We ran r2SCAN+rVV10 on Al2Cu2SeTe3 in C2, monoclinic and found that its incompressibility is 62 GPa.